Relaxed structures from a DFT study of interstitial O near the interface of SiO2 on 4H-SiC(1-100)

They can include metastable forms and reference structures, such as a clean host or a free molecule. Learned potentials proposed many of the starting structures, and made any amorphous part.

A periodic cell (C80H4O70Si112, charge -1, net moment 1 μB), relaxed in r2SCAN:
266
Lattice="12.3112 0 0 0 10.0772 0 -0.1149 0.7693 25.09" pbc="T T T"
Si 10.817 4.707 0.149
Si 7.633 5.164 0.19
Si 4.533 5.286 0.182
C 7.743 7.066 0.222
C 4.606 7.199 0.166
H 3.033 10.042 0.172
Si 1.493 5.294 0.348
C 1.515 7.17 0.256
C 10.736 7.275 0.373
Si 12.198 2.674 0.884
C 6.08 4.576 1.046
Si 6.093 2.687 1.137
Si 3.015 2.786 1.129
C 9.162 4.557 1.092
Si 3.059 7.78 1.138
Si 6.154 7.783 1.063
Si 9.181 2.684 1.189
C 0.031 4.641 1.216
C 3.057 4.683 1.194
Si 0.009 7.751 1.218
Si 9.171 7.772 1.227
C 3.034 9.646 1.198
C 12.236 9.604 1.216
C 6.155 9.661 1.168
C 9.162 9.652 1.197
Si 1.482 0.247 2.02
Si 4.581 0.218 2.022
C 1.49 2.132 1.995
C 4.549 2.11 2.013
C 10.736 2.052 2.039
Si 7.65 0.212 2.098
Si 10.72 0.182 2.084
C 7.619 2.103 2.089
Si 6.116 5.221 2.87
Si 9.202 5.218 2.878
Si 12.289 5.232 2.946
Si 3.047 5.261 2.949
C 6.147 7.123 2.86
C 3.055 7.153 2.927
C 9.207 7.115 2.961
C 12.29 7.123 2.977
Si 1.497 2.725 3.77
Si 4.568 2.72 3.796
Si 7.649 2.719 3.828
Si 10.748 2.699 3.785
C 1.515 4.616 3.849
C 4.591 4.612 3.809
C 7.656 4.608 3.791
C 10.732 4.595 3.803
Si 7.663 7.745 3.815
Si 10.749 7.749 3.84
Si 1.515 7.774 3.829
Si 4.602 7.765 3.784
C 1.501 9.66 3.817
C 4.591 9.653 3.809
C 7.661 9.632 3.854
C 10.729 9.629 3.857
Si 3.04 0.205 4.69
Si 6.12 0.2 4.707
Si 9.201 0.196 4.726
Si 12.278 0.2 4.709
C 3.034 2.099 4.692
C 6.109 2.093 4.7
C 9.203 2.092 4.71
C 12.277 2.095 4.699
Si 1.507 5.238 5.609
Si 4.59 5.237 5.579
Si 7.662 5.235 5.573
Si 10.734 5.228 5.579
C 1.513 7.136 5.615
C 4.597 7.135 5.578
C 7.665 7.127 5.595
C 10.743 7.121 5.614
Si 3.036 2.717 6.458
Si 6.12 2.714 6.457
Si 9.209 2.714 6.478
Si 12.272 2.717 6.466
C 3.052 4.608 6.498
C 6.122 4.603 6.465
C 9.203 4.604 6.48
C 12.266 4.607 6.495
Si 3.057 7.756 6.481
Si 6.131 7.756 6.472
Si 9.206 7.753 6.487
Si 12.277 7.753 6.497
C 3.044 9.644 6.48
C 6.127 9.642 6.485
C 9.209 9.641 6.505
C 12.276 9.641 6.495
C 4.582 2.089 7.329
C 1.491 2.091 7.355
C 7.663 2.09 7.354
C 10.748 2.099 7.395
Si 1.502 10.273 7.367
Si 4.584 10.272 7.351
Si 7.668 10.273 7.368
Si 10.748 10.277 7.389
Si 6.122 5.234 8.229
C 6.142 7.126 8.248
Si 3.052 5.232 8.277
Si 9.206 5.236 8.255
Si 12.258 5.234 8.273
C 3.06 7.128 8.274
C 9.208 7.13 8.271
C 12.271 7.128 8.29
Si 1.483 2.707 9.121
Si 4.589 2.714 9.076
Si 7.662 2.716 9.117
C 7.654 4.604 9.099
Si 4.619 7.742 9.142
C 4.593 9.626 9.125
C 7.677 9.642 9.147
Si 10.749 2.722 9.18
C 1.486 4.598 9.15
C 4.607 4.603 9.169
C 10.725 4.614 9.211
Si 1.51 7.752 9.152
Si 7.673 7.757 9.15
Si 10.728 7.757 9.181
C 1.498 9.639 9.156
C 10.753 9.647 9.176
C 3.047 2.056 9.915
C 6.107 2.079 9.96
C 9.194 2.088 10.024
Si 3.056 10.236 10.005
Si 6.125 10.272 9.993
Si 9.213 10.282 10.045
C -0.018 2.107 10.111
Si -0.027 10.279 10.081
Si 7.646 5.242 10.843
Si 1.481 5.243 10.915
C 1.516 7.134 10.936
C 4.662 7.121 10.933
C 7.678 7.141 10.941
Si 4.646 5.227 10.978
Si 10.716 5.265 11.016
C 10.709 7.158 10.997
Si 3.032 2.706 11.61
Si 6.066 2.684 11.709
C 3.031 4.595 11.746
Si 9.207 2.693 11.793
C 9.119 4.569 11.777
Si 3.107 7.704 11.776
Si -0.033 7.77 11.812
Si 6.171 7.808 11.833
C 3.071 9.575 11.795
C 6.135 9.682 11.765
C 9.217 9.701 11.84
Si -0.018 2.76 11.927
C 6.205 4.557 11.859
C -0.048 4.656 11.931
Si 9.173 7.823 11.877
C -0.023 9.633 11.884
C 4.513 2.096 12.589
C 7.601 2.123 12.632
C 1.61 2.055 12.652
C 10.731 2.093 12.72
Si 1.565 10.227 12.687
Si 4.588 10.283 12.651
Si 7.646 10.335 12.674
Si 10.758 10.297 12.79
O 8.696 4.95 13.152
O 3.278 6.933 13.235
O 12.238 7.111 13.318
Si 7.151 4.455 13.52
Si 2.988 5.34 13.45
O 6.379 7.503 13.466
O 8.971 7.57 13.514
Si 0.08 5.512 13.616
H 10.662 2.484 13.745
O 7.305 2.842 13.888
O 2.123 2.523 13.956
Si 3.768 2.778 14.122
H 4.621 9.829 14.057
O 1.562 5.251 14.198
O 1.718 9.717 14.22
O 7.607 9.729 14.193
O 4.004 4.407 14.326
Si 7.652 8.098 14.339
O 10.817 9.825 14.364
O 11.387 5.095 14.811
O 6.643 5.129 14.864
O 4.217 2.077 15.483
O 2.793 7.742 15.745
Si 1.758 8.998 15.662
O 7.647 7.82 15.935
Si 11.185 9.408 15.889
O 0.234 8.515 15.962
Si 11.34 4.687 16.376
Si 6.111 5.165 16.386
O 11.019 3.101 16.461
O 5.078 6.415 16.464
O 9.955 8.673 16.606
O 2.277 10.101 16.745
O 11.518 0.618 16.789
Si 3.986 7.53 16.838
Si 4.2 2.839 16.911
O 5.487 3.788 16.965
O 2.952 3.857 17.06
O 0.454 4.93 17.149
O 10.13 5.465 17.094
O 4.621 9.032 17.099
Si 8.504 8.355 17.246
O 7.427 5.27 17.268
Si 11.699 2.033 17.471
O 0.94 2.42 17.706
Si 3.579 10.152 17.724
Si 1.544 3.921 17.834
O 4.166 1.576 17.933
Si 8.803 5.535 18.02
O 7.78 9.645 17.966
O 3.251 7.106 18.222
O 8.673 7.145 18.349
O 11.035 2.129 18.93
O 8.903 4.36 19.149
O 3.168 9.597 19.19
O 1.86 4.304 19.366
Si 8.021 10.2 19.512
Si 3.316 8.018 19.567
O 9.588 9.767 19.636
O 7.905 1.786 19.791
O 4.798 7.789 20.158
Si 8.577 3.252 20.327
O 11.679 8.14 20.385
Si 11.297 2.153 20.535
O 2.057 7.604 20.459
O 7.004 9.314 20.47
Si 10.671 9.37 20.769
Si 1.234 4.314 20.863
O 0.243 3.045 20.988
O 0.373 5.69 20.986
O 11.544 10.71 21.039
O 9.928 2.798 21.098
Si 0.595 7.292 21.072
Si 6.099 8.068 21.077
O 6.917 6.669 21.219
O 7.8 4.192 21.431
O 2.453 4.166 21.946
O 9.683 9.014 21.989
Si 7.803 5.664 22.156
O 9.233 6.477 22.308
O 5.5 8.341 22.542
O 0.626 7.73 22.607
Si 9.363 7.91 23.094
O 2.929 8.889 23.091
Si 2.762 4.52 23.505
Si 1.405 8.679 23.645
Si 4.459 8.912 23.623
O 0.676 10.124 23.607
O 4.095 5.469 23.741
O 7.322 5.489 23.701
O 4.924 10.485 23.744
O 7.605 0.798 23.837
O 1.463 5.398 23.939
O 7.988 8.224 23.918
O 10.487 0.949 23.95
H 10.732 6.136 23.955
O 10.631 8.223 24.105
Si 12.028 0.937 24.559
Si 6.15 1.099 24.553
Si 9.013 1.178 24.61
O 2.953 3.283 24.565
O 5.939 2.708 24.748
O 0.362 2.385 24.754
O 8.781 2.76 24.831
O 10.964 3.946 24.756

A periodic cell (C80H4O70Si112, charge -2), relaxed in r2SCAN:
266
Lattice="12.3112 0 0 0 10.0772 0 -0.1149 0.7693 25.09" pbc="T T T"
Si 7.587 4.991 0.107
Si 4.522 5.272 0.205
C 7.774 7.008 0.21
C 1.509 7.168 0.245
C 4.613 7.169 0.156
H 3.056 10.022 0.174
Si 1.48 5.274 0.333
Si 10.766 5.136 0.387
C 10.772 7.021 0.368
Si 6.249 2.738 0.949
Si 9.036 2.76 1.035
Si 3.061 2.762 1.136
C 6.004 4.64 1.102
Si 6.195 7.722 1.053
Si 3.08 7.76 1.126
Si 12.279 2.62 1.17
C 0.009 4.518 1.19
C 9.222 4.604 1.19
C 3.024 4.662 1.194
Si 9.219 7.709 1.196
Si 12.295 7.756 1.181
C 3.068 9.624 1.199
C 6.189 9.6 1.162
C 9.219 9.599 1.193
C 12.26 9.626 1.207
Si 1.521 0.192 2.039
Si 4.63 0.225 2
C 1.542 2.078 2.037
C 4.598 2.11 1.984
Si 7.687 0.161 2.078
Si 10.731 0.206 2.091
C 7.645 2.017 2.081
C 10.737 2.082 2.073
Si 3.059 5.238 2.948
Si 6.109 5.211 2.866
Si 9.208 5.204 2.921
C -0.011 7.091 2.947
C 3.071 7.131 2.921
C 6.162 7.108 2.877
Si 12.292 5.184 2.953
C 9.226 7.099 2.972
Si 1.527 2.695 3.811
Si 4.598 2.699 3.757
Si 7.669 2.679 3.792
Si 10.748 2.691 3.803
C 4.592 4.593 3.822
C 7.656 4.576 3.8
C 10.749 4.582 3.845
Si 1.528 7.741 3.815
Si 7.68 7.725 3.811
Si 10.759 7.729 3.832
Si 4.624 7.751 3.775
C 1.518 9.627 3.827
C 4.612 9.637 3.802
C 1.524 4.588 3.854
C 7.685 9.603 3.854
C 10.755 9.614 3.859
Si -0.018 0.183 4.712
Si 3.069 0.183 4.685
Si 6.142 0.182 4.692
Si 9.217 0.176 4.721
C -0.016 2.077 4.72
C 3.064 2.076 4.7
C 6.129 2.072 4.692
C 9.214 2.07 4.723
Si 1.517 5.218 5.614
Si 4.598 5.218 5.577
Si 7.669 5.208 5.569
Si 10.752 5.215 5.597
C 1.523 7.114 5.613
C 4.608 7.118 5.58
C 7.68 7.103 5.6
C 10.761 7.109 5.62
Si 6.135 2.696 6.443
Si -0.024 2.7 6.477
Si 3.057 2.699 6.459
Si 9.219 2.697 6.478
C -0.029 4.59 6.514
C 3.062 4.59 6.507
C 6.13 4.584 6.471
C 9.214 4.587 6.49
Si -0.02 7.738 6.497
Si 3.071 7.738 6.475
Si 6.146 7.737 6.466
Si 9.218 7.735 6.484
C -0.018 9.625 6.502
C 3.059 9.626 6.481
C 6.143 9.625 6.483
C 9.224 9.623 6.508
C 4.6 2.072 7.332
Si 4.602 10.255 7.345
C 1.509 2.075 7.365
C 7.674 2.074 7.358
C 10.76 2.083 7.403
Si 1.519 10.259 7.366
Si 7.682 10.258 7.362
Si 10.76 10.261 7.387
Si 6.132 5.219 8.227
Si 3.062 5.218 8.279
Si 9.215 5.222 8.257
Si 12.272 5.221 8.281
C -0.028 7.115 8.297
C 3.07 7.114 8.277
C 6.153 7.112 8.251
C 9.22 7.116 8.276
Si 1.497 2.694 9.123
Si 4.603 2.701 9.074
Si 7.672 2.703 9.115
C 7.663 4.591 9.106
Si 4.63 7.729 9.138
Si 7.683 7.744 9.148
C 4.606 9.613 9.125
C 7.688 9.63 9.149
Si 10.759 2.71 9.18
C 1.498 4.585 9.161
C 4.617 4.59 9.175
C 10.735 4.602 9.219
Si 1.522 7.74 9.151
Si 10.739 7.745 9.181
C 1.511 9.627 9.159
C 10.764 9.634 9.179
C 3.063 2.045 9.919
C 6.118 2.068 9.966
C 9.203 2.077 10.028
Si 3.07 10.225 10.003
Si 6.137 10.261 9.991
Si 9.224 10.271 10.042
C -0.006 2.096 10.113
Si -0.016 10.268 10.076
Si 7.654 5.233 10.845
Si 1.491 5.234 10.918
C 1.526 7.125 10.94
C 4.671 7.112 10.936
C 7.687 7.132 10.945
Si 4.655 5.218 10.979
Si 10.724 5.256 11.018
C 10.718 7.149 11.002
Si 3.044 2.699 11.61
Si 6.075 2.676 11.712
Si 9.215 2.687 11.793
C 3.041 4.587 11.751
C 9.127 4.563 11.784
Si 3.117 7.696 11.776
Si -0.023 7.762 11.811
Si 6.18 7.8 11.832
C 3.081 9.568 11.796
C 6.144 9.675 11.767
C 9.226 9.693 11.841
Si -0.009 2.754 11.922
C 6.213 4.549 11.866
C -0.04 4.649 11.935
Si 9.182 7.815 11.878
C -0.016 9.625 11.881
C 1.618 2.051 12.647
C 4.523 2.09 12.598
C 7.61 2.118 12.636
C 10.741 2.089 12.718
Si 1.571 10.225 12.674
Si 4.597 10.276 12.653
Si 7.655 10.33 12.671
Si 10.767 10.293 12.785
O 8.702 4.943 13.16
O 3.286 6.926 13.237
O 12.248 7.106 13.321
Si 7.157 4.448 13.527
Si 2.993 5.334 13.451
O 6.387 7.498 13.469
O 8.979 7.566 13.518
Si 0.085 5.506 13.616
H 10.674 2.477 13.744
O 7.315 2.835 13.894
O 2.127 2.515 13.954
Si 3.77 2.775 14.126
H 4.628 9.823 14.06
O 1.567 5.246 14.202
O 1.706 9.725 14.209
O 7.615 9.727 14.192
O 4.006 4.404 14.332
Si 7.659 8.097 14.339
O 10.824 9.836 14.364
O 11.384 5.094 14.807
O 6.647 5.119 14.875
O 4.202 2.091 15.501
O 2.788 7.766 15.722
Si 1.749 9.017 15.652
O 7.646 7.829 15.936
Si 11.183 9.429 15.893
O 0.23 8.533 15.967
Si 11.316 4.699 16.375
Si 6.098 5.183 16.39
O 5.062 6.434 16.448
O 10.998 3.113 16.469
O 9.948 8.697 16.599
O 2.269 10.133 16.72
O 11.512 0.637 16.797
Si 3.969 7.549 16.825
Si 4.178 2.861 16.926
O 5.465 3.811 16.974
O 2.93 3.877 17.092
O 0.428 4.948 17.149
O 10.098 5.478 17.075
O 4.601 9.05 17.098
Si 8.498 8.382 17.244
O 7.399 5.305 17.291
Si 11.678 2.05 17.487
O 0.917 2.443 17.724
Si 3.556 10.173 17.717
O 4.147 1.594 17.943
Si 1.514 3.947 17.854
O 7.772 9.676 17.948
Si 8.786 5.565 18.029
O 3.203 7.121 18.19
O 8.678 7.177 18.344
O 11.007 2.151 18.94
O 8.897 4.394 19.155
O 3.106 9.614 19.167
O 1.798 4.351 19.385
Si 3.286 8.034 19.537
Si 7.997 10.248 19.498
O 9.565 9.818 19.629
O 7.873 1.833 19.764
O 4.791 7.834 20.059
Si 8.528 3.294 20.337
O 11.672 8.178 20.346
O 2.05 7.602 20.446
O 6.955 9.387 20.441
Si 11.248 2.176 20.551
Si 10.639 9.383 20.765
Si 1.188 4.354 20.894
O 0.178 3.095 21.004
O 6.977 6.725 20.995
Si 6.091 8.082 20.995
O 11.504 0.657 21.052
O 9.875 2.82 21.107
O 0.357 5.747 21.052
Si 0.581 7.356 21.081
O 7.726 4.23 21.415
O 9.64 8.96 21.94
O 2.415 4.155 21.952
Si 7.705 5.742 22.095
O 9.187 6.431 22.337
O 5.469 8.201 22.467
O 0.614 7.913 22.572
Si 9.352 7.881 23.092
O 2.96 8.885 23.087
Si 2.724 4.506 23.518
O 7.03 5.837 23.539
Si 4.503 8.824 23.595
Si 1.438 8.768 23.659
O 0.84 10.294 23.699
O 5.054 10.355 23.665
O 4.068 5.415 23.773
O 7.682 0.983 23.908
O 1.436 5.427 23.906
O 8.023 8.32 23.939
O 10.56 10.771 23.872
O 10.667 8.05 24.023
H 10.703 5.468 24.068
Si 12.018 1.001 24.573
Si 6.162 1.053 24.555
Si 9.157 1.128 24.614
O 2.819 3.254 24.572
O 5.646 2.564 24.728
O -0.051 2.615 24.77
O 9.481 2.687 24.821
O 7.541 4.023 25.032

A periodic cell (C80H4O70Si112, charge -1, net moment 1 μB), relaxed in r2SCAN:
266
Lattice="12.3112 0 0 0 10.0772 0 -0.1149 0.7693 25.09" pbc="T T T"
C 4.627 7.232 0.148
Si 7.65 5.248 0.211
Si 4.54 5.312 0.161
C 7.781 7.155 0.248
H 3.055 10.073 0.185
Si 10.766 5.211 0.349
Si 1.496 5.337 0.327
C 1.508 7.228 0.255
C 10.761 7.109 0.399
Si 6.113 2.747 1.146
Si 3.042 2.825 1.142
C 6.092 4.63 1.062
Si 3.079 7.805 1.13
Si 6.175 7.826 1.067
Si 0.002 2.703 1.172
Si 9.202 2.761 1.24
C 0.002 4.59 1.19
C 9.177 4.606 1.151
C 3.052 4.718 1.196
Si 9.234 7.824 1.23
Si 12.304 7.81 1.205
C 3.062 9.675 1.21
C 6.181 9.709 1.167
C 9.214 9.717 1.187
C 12.254 9.688 1.203
Si 4.612 0.251 2.03
C 4.569 2.149 2.022
Si 1.516 0.239 2.051
Si 7.682 0.241 2.092
Si 10.741 0.239 2.102
C 1.543 2.133 2.052
C 7.65 2.138 2.079
C 10.761 2.133 2.086
Si 6.122 5.262 2.881
Si 9.2 5.261 2.93
C 3.072 7.18 2.927
C 6.16 7.162 2.868
Si -0.013 5.245 2.961
Si 3.063 5.291 2.955
C -0.006 7.145 2.963
C 9.226 7.157 2.974
Si 1.528 2.746 3.831
Si 4.586 2.749 3.81
Si 7.666 2.749 3.838
Si 10.758 2.746 3.847
C 4.6 4.64 3.819
C 7.659 4.637 3.812
C 10.745 4.633 3.834
Si 1.532 7.786 3.835
Si 4.617 7.792 3.793
Si 7.677 7.778 3.823
C 1.517 9.674 3.833
C 4.61 9.681 3.815
C 1.527 4.635 3.854
Si 10.766 7.775 3.853
C 7.683 9.667 3.854
C 10.753 9.664 3.864
Si -0.015 0.221 4.733
Si 3.063 0.22 4.709
Si 6.139 0.224 4.716
Si 9.218 0.22 4.742
C -0.015 2.119 4.726
C 3.059 2.116 4.714
C 6.127 2.118 4.704
C 9.214 2.117 4.728
Si 1.519 5.258 5.627
Si 4.6 5.259 5.594
Si 7.67 5.26 5.595
Si 10.75 5.258 5.61
C 10.761 7.149 5.624
C 1.526 7.153 5.619
C 4.609 7.156 5.583
C 7.679 7.152 5.601
Si -0.023 2.736 6.498
Si 3.054 2.733 6.485
Si 6.135 2.733 6.471
Si 9.219 2.735 6.503
C -0.031 4.625 6.512
C 3.064 4.624 6.507
C 6.132 4.62 6.476
C 9.215 4.624 6.493
Si -0.016 7.771 6.514
Si 3.07 7.77 6.494
Si 6.144 7.774 6.482
Si 9.22 7.773 6.499
C -0.018 9.659 6.509
C 3.058 9.659 6.491
C 6.143 9.661 6.49
C 9.225 9.661 6.513
C 4.599 2.102 7.341
C 1.508 2.105 7.373
C 7.674 2.105 7.367
C 10.76 2.114 7.409
Si 1.518 10.287 7.389
Si 4.601 10.284 7.367
Si 7.682 10.289 7.382
Si 10.762 10.291 7.408
Si 6.131 5.244 8.245
C 6.152 7.137 8.25
Si 3.063 5.242 8.294
Si 9.217 5.249 8.274
Si 12.272 5.246 8.296
C -0.025 7.139 8.298
C 3.07 7.137 8.28
C 9.222 7.142 8.273
Si 1.496 2.714 9.145
Si 4.602 2.72 9.095
Si 7.671 2.724 9.138
C 7.665 4.611 9.108
C 4.606 9.632 9.133
Si 10.759 2.73 9.2
C 1.499 4.605 9.164
C 4.616 4.609 9.178
C 10.734 4.621 9.223
Si 4.63 7.747 9.151
Si 1.523 7.759 9.17
Si 7.685 7.765 9.154
Si 10.743 7.765 9.19
C 1.511 9.646 9.169
C 7.691 9.65 9.154
C 10.766 9.655 9.187
C 3.062 2.061 9.931
C 6.116 2.081 9.973
C 9.204 2.094 10.036
Si 3.071 10.24 10.024
Si 6.139 10.275 10.008
C -0.008 2.11 10.121
Si -0.014 10.283 10.102
Si 9.226 10.288 10.062
Si 1.491 5.243 10.936
Si 7.653 5.242 10.857
C 1.527 7.135 10.948
C 4.67 7.119 10.932
C 7.69 7.141 10.928
Si 4.654 5.224 10.994
Si 10.724 5.265 11.034
C 10.725 7.159 10.991
Si 3.043 2.704 11.634
Si 6.071 2.673 11.733
Si 9.214 2.687 11.816
C 3.041 4.593 11.761
C 9.124 4.566 11.795
Si 3.121 7.702 11.789
Si -0.025 7.768 11.826
Si 6.182 7.802 11.823
C 3.085 9.573 11.805
C 6.147 9.677 11.773
C 9.232 9.699 11.848
Si -0.013 2.758 11.941
C 6.213 4.547 11.861
C -0.039 4.654 11.938
Si 9.19 7.822 11.861
C -0.01 9.63 11.9
C 4.517 2.091 12.619
C 1.611 2.05 12.659
C 7.608 2.104 12.65
C 10.74 2.089 12.734
Si 1.579 10.22 12.71
Si 4.601 10.276 12.671
Si 7.658 10.311 12.699
Si 10.771 10.291 12.82
O 8.689 4.933 13.169
O 3.298 6.926 13.239
O 12.224 7.101 13.323
O 6.395 7.457 13.434
Si 7.143 4.438 13.533
Si 2.993 5.337 13.473
O 9.001 7.533 13.477
Si 0.074 5.503 13.633
H 10.679 2.479 13.76
O 7.303 2.826 13.897
O 2.106 2.53 13.958
H 4.643 9.807 14.07
Si 3.75 2.764 14.162
O 1.561 5.263 14.204
O 1.76 9.707 14.235
O 7.623 9.659 14.198
Si 7.675 8.022 14.317
O 3.983 4.391 14.356
O 10.841 9.827 14.39
O 6.567 5.101 14.841
O 11.378 5.051 14.802
O 4.141 2.036 15.52
O 2.811 7.698 15.741
Si 1.785 8.962 15.674
O 7.674 7.625 15.867
O 0.262 8.476 15.935
Si 11.183 9.319 15.908
O 11.098 2.933 16.31
Si 11.33 4.539 16.345
Si 6.085 5.098 16.386
O 5.058 6.349 16.494
O 9.986 8.45 16.506
O 2.292 10.036 16.782
O 5.458 3.72 16.94
Si 3.976 7.468 16.866
O 11.426 10.545 16.917
Si 4.177 2.772 16.971
O 0.431 4.799 17.132
O 10.096 5.214 17.095
O 4.623 8.957 17.138
O 2.938 3.785 17.196
O 7.424 5.166 17.206
Si 8.546 8.126 17.185
Si 11.671 1.939 17.463
O 0.93 2.283 17.696
O 7.773 9.397 17.822
Si 3.591 10.079 17.771
Si 1.484 3.798 17.883
O 4.178 1.497 17.967
Si 8.774 5.33 18.038
O 3.207 7.047 18.233
O 8.719 6.956 18.312
O 10.995 2.248 18.88
O 8.78 4.2 19.165
O 3.178 9.517 19.235
Si 8.033 10.034 19.326
O 8.008 1.551 19.394
O 1.667 4.202 19.433
O 9.585 9.5 19.501
Si 3.312 7.932 19.594
O 4.785 7.656 20.182
O 6.99 9.22 20.345
Si 8.277 3.121 20.367
O 11.666 8.078 20.408
Si 11.104 2.128 20.498
O 2.061 7.529 20.507
O 6.68 2.874 20.68
Si 10.649 9.33 20.683
Si 1.068 4.257 20.935
O 11.537 10.674 20.859
Si 6.111 8.037 21.038
O 9.661 2.483 21.07
O -0.028 3.084 21.101
O 0.344 5.697 21.142
Si 0.587 7.294 21.125
O 6.981 6.701 21.284
O 8.206 4.359 21.592
O 2.326 4.063 21.992
O 9.686 9.161 21.979
Si 7.935 5.763 22.215
O 9.313 6.63 22.452
O 5.496 8.404 22.496
O 0.628 7.896 22.618
Si 9.395 8.093 23.119
O 2.942 9.003 23.123
Si 2.716 4.506 23.497
Si 4.492 8.972 23.594
O 7.35 5.601 23.749
Si 1.412 8.826 23.652
O 0.776 10.343 23.688
O 4.07 5.429 23.754
O 4.97 10.538 23.754
O 7.657 0.98 23.873
O 10.513 0.962 23.898
O 1.456 5.448 23.929
H 10.72 5.562 24.033
O 8.012 8.391 23.972
O 10.679 8.3 24.103
Si 12.001 1.09 24.568
Si 6.178 1.176 24.55
Si 9.084 1.284 24.597
O 2.857 3.28 24.597
O -0.061 2.707 24.787
O 5.955 2.782 24.762
O 9.095 2.901 24.831
